First-principles data

formula & symmetry & theory & result \\
\hline
MoCoP & Pnma & DFT-r2SCAN & Curie point 99 K; mean-field transition temperature T_MF 119 K; T_CW 119 K; total magnon bandwidth W_mag 239 meV \\
Cr2CoIr & I4/mmm & r²SCAN+SOC & orbital moment of Ir for a-axis magnetisation 0.051 μB; Cr orbital moment for magnetization along the b axis 0.021 μB; Co orbital moment for magnetization along the b axis 0.054 μB; Ir orbital moment for magnetization along the b axis 0.018 μB \\